Cs-Rh-Pt-Pb compound CsRhPtPb2 (#119) by DFT-PBE → volumetric mass density 9.14 g cm⁻³, formation energy ΔEcp relative to the most competing phases 30 meV atom⁻¹, cohesive energy 3.74 eV per atom, total density of states (TDOS) at EF 0.29 per eV per atom
ZrTeSe4 (Cmc21) by optB86b-vdW → volumetric mass density 5.33 g cm⁻³, formation energy ΔEcp relative to the most competing phases 22 meV atom⁻¹
Ru Σ7(21-30) GB + B + Y by VASP (PBEsol) → grain-boundary energy γGB -0.942 J/m², grain-boundary embrittlement energy E_emb 0.839 eV per solute, dilation perpendicular to the boundary plane 1.11 Å
tricadmium silicate (#129) by r2SCAN+rVV10 → volumetric mass density 6.42 g cm⁻³, formation energy ΔEcp relative to the most competing phases 4 meV atom⁻¹, cohesive energy 4.50 eV per atom
ZrAsTe (#71) by r2SCAN+rVV10 → formation energy per atom -1.0 eV per atom
Sr2TeI2 (#164) by rev-vdW-DF2 → volumetric mass density 4.43 g cm⁻³
Lu2HfO5 (lutetium hafnium oxide) (#44) by DFT-r2SCAN → average volume per atom 13 Å^3/atom
ScNiP (scandium nickel phosphide) (#194) by DFT-r2SCAN → volumetric mass density 5.06 g cm⁻³, formation energy ΔEcp relative to the most competing phases 31 meV atom⁻¹, cohesive energy 5.27 eV per atom, total density of states (TDOS) at EF 0.47 per eV per atom
C in Al36Ga12N48 by HSE (32% exact exchange) with Kumagai-Oba charge correction → (+/−) level depth 1.17 eV, optical ionization energy E_opt 2.88 eV
NaPd (Pm-3m) by DFT-PBE → volumetric mass density 5.76 g cm⁻³, cohesive energy 2.34 eV per atom, total density of states (TDOS) at EF 0.25 per eV per atom
TmNi2Ge2 (thulium nickel germanide) (#139) by DFT-PBEsol (remark: 4f moments left out) → net magnetization 0.0 Bohr magnetons per atom
Sc2AlSi2 (P4/mbm), (110) surface by DFT-r2SCAN → surface formation energy 1.5 J/m²